Computed values

At the PBE level, monoclinic disodium carbonate shows an electron band mass of 0.61 m_e.
At the GFN1-xTB (tight binding) level, β-trisilicon tetranitride (biaxially strained by +2% in the (0001) plane) shows a harmonic average of the effective mass of holes over crystal directions of 1.833 m_e, a strain energy per atom of 11.40 meV/atom and a ⟨σ∥⟩ (tension positive) of 7.877 GPa.